DFT results

Calculations on the point defect Oᵢ in tetragonal rutile SnO₂ (charge +1, spin 1/2, about C1 symmetry, nucleus: Sn with 6 O at 2.04 to 2.09 Å, 3.41 Å from the atom with the most spin) with HSE06 yield a net spin on the atom (in its Voronoi cell) of 0.000 electrons.

With PBEsol on HSE06 geometries, we obtain for a nearest-neighbor Hᵢ–Hᵢ pair in hexagonal La₂O₃ (space group P3̄m1) (charge -1, spin 1/2, about C2 symmetry, nucleus: La with 7 O at 2.35 to 2.74 Å, 4.8 Å from the atom with the most spin, mean of 2 alike) (remark: this charge is never the stable one) a net spin on the atom (in its Voronoi cell) of 0.005 electrons.

With DD-PBE0 on HSE06 geometries, we obtain for a vacancy of Si next to interstitial F in diamond cubic Si (space group Fd-3m) (charge -1, spin 1, about C3v symmetry, nucleus: Si with 4 Si at 2.35 to 2.36 Å, 3.89 Å from the atom with the most spin, mean of 3 alike) a net spin on the atom (in its Voronoi cell) of 0.028 electrons.

Calculations on a nearest-neighbor Hᵢ–Oᵢ pair in alpha-quartz SiO₂ (charge 0, spin 1/2, about C1 symmetry, nucleus: Si with 4 O at 1.60 to 1.64 Å, 2.68 Å from the atom with the most spin) with HSE06 yield a net spin on the atom (in its Voronoi cell) of -0.004 electrons, a net s spin on the atom (in its PAW sphere) of -0.001 electrons and a net p spin on the atom (in its PAW sphere) of -0.002 electrons.

With r2SCAN on HSE06 geometries, we obtain for the point defect Vac_Ge in Ge (at the measured lattice, charge -3, spin 1/2, about C1 symmetry, nucleus: Ge with 4 Ge at 2.45 to 2.49 Å, 4.31 Å from the atom with the most spin) (remark: probably depends on the cell's size; sensitive to the k-mesh) a net spin on the atom (in its Voronoi cell) of 0.035 electrons.

With DD-PBE0 on HSE06 geometries, we obtain for the point defect Si_Hf in ordered Hf₀.₅Zr₀.₅O₂ (space group Pc) (polar orthorhombic phase, Hf and Zr in alternate (001) planes, charge +1, spin 1/2, about C1 symmetry, nucleus: Hf with 7 O at 2.08 to 2.22 Å, 3.49 Å from the atom with the most spin) a net spin on the atom (in its Voronoi cell) of -0.002 electrons.

With PBEsol on HSE06 geometries, we obtain for a vacancy of Al in theta-Al2O3 (space group C2/m) (charge -1, spin 1, on the Al site with 4 O at a mean 1.77 Å, about C2h symmetry, nucleus: Al with 4 O at 1.73 to 1.80 Å, 3.2 Å from the atom with the most spin, mean of 2 alike) a net spin on the atom (in its Voronoi cell) of -0.001 electrons.

Calculations on a vacancy of Si next to interstitial H in zinc-blende SiGe (space group F-43m) (an ordered alloy, charge -2, spin 1/2, about Cs symmetry, nucleus: Si with 4 Ge at 2.40 Å, 6.22 Å from the atom with the most spin, mean of 2 alike) with HSE06 yield a net spin on the atom (in its Voronoi cell) of 0.008 electrons, a net s spin on the atom (in its PAW sphere) of 0.001 electrons and a net p spin on the atom (in its PAW sphere) of 0.003 electrons.

Calculations on a nearest-neighbor F_O–Vac_O pair in monoclinic ZrO₂ (space group P2₁/c) (charge 0, spin 1/2, on the O site with 4 Zr at a mean 2.21 Å and the O site with 3 Zr at a mean 2.09 Å, about C1 symmetry, nucleus: Zr with 5 O at 2.11 to 2.23 Å and 1 F at 2.23 Å, with the most spin) with DD-PBE0 on HSE06 geometries yield a net spin on the atom (in its Voronoi cell) of 0.400 electrons.

Calculations on Cr on Hf's site in monoclinic HfO2 (space group P21/c) (charge -1, spin 3/2, about C1 symmetry, nucleus: Hf with 7 O at 2.04 to 2.24 Å, 3.09 Å from the atom with the most spin) with HSE06 yield a net spin on the atom (in its Voronoi cell) of 0.002 electrons and a net d spin on the atom (in its PAW sphere) of 0.001 electrons.

Calculations on the point defect Sb_N in beta-Si₃N₄ (space group P6₃/m) (charge -1, spin 1/2, on the N site with 3 Si at a mean 1.74 Å, about Cs symmetry, nucleus: Si with 3 N at 1.76 to 1.83 Å and 1 Sb at 2.36 Å, with the most spin) with DD-PBE0 on HSE06 geometries (remark: this charge is never the stable one) yield a net spin on the atom (in its Voronoi cell) of 0.339 electrons.

Calculations on a nearest-neighbor O_C–O_C pair in 4H-SiC (space group P6₃mc) (4H polytype, charge +1, spin 1/2, on the hexagonal site of C and the hexagonal site of C, about C1 symmetry, nucleus: Si with 3 C at 1.86 to 1.93 Å and 1 Si at 2.36 Å, 3.25 Å from the atom with the most spin) with PBEsol on HSE06 geometries (remark: this charge is never the stable one) yield a net spin on the atom (in its Voronoi cell) of 0.045 electrons.

With HSE06, we obtain for a nearest-neighbor F_O–N_O pair in bixbyite In₂O₃ (charge +1, spin 1/2, about C1 symmetry, nucleus: F with 4 In at 2.28 to 2.37 Å, part of the defect, 2.72 Å from the atom with the most spin) a net spin on the atom (in its Voronoi cell) of 0.014 electrons and a net p spin on the atom (in its PAW sphere) of 0.009 electrons.

With HSE06, we obtain for the point defect Vac_Ga in GaAs (charge 0, spin 3/2, about C3v symmetry, nucleus: Ga with 4 As at 2.45 to 2.47 Å, 4.63 Å from the atom with the most spin, mean of 6 alike) a net spin on the atom (in its Voronoi cell) of 0.023 electrons, a net s spin on the atom (in its PAW sphere) of -0.002 electrons, a net p spin on the atom (in its PAW sphere) of 0.013 electrons and a net d spin on the atom (in its PAW sphere) of 0.008 electrons.

With DD-PBE0 on HSE06 geometries, we obtain for the point defect O_P in InP (charge 0, spin 1/2, about Td symmetry, nucleus: In with 1 O at 2.31 Å and 3 P at 2.58 to 2.59 Å, 2.31 Å from the atom with the most spin, mean of 4 alike) a net spin on the atom (in its Voronoi cell) of 0.083 electrons.